Calculated properties

We ran r2SCAN (our DFT code, on a learned potential's structure, mesh ang: 24) on a Σ3(112) grain boundary in W with Si for its tight atom and found that its E_seg per defect is -0.29 eV and its boundary energy γ is 0.49 J/m^2.
When Ga for Si in plane 1 (site 1, with 2 Ge and 2 Si as neighbours) at a contact of amorphous Ti0.50(Si,Ge)0.50 on Si0.5Ge0.5, sample 13 is calculated with r2SCAN (our DFT code, on VASP's structure), the impurity segregation energy from the bulk is -0.26 eV and the ΔΦ_Bn is 0.09 eV.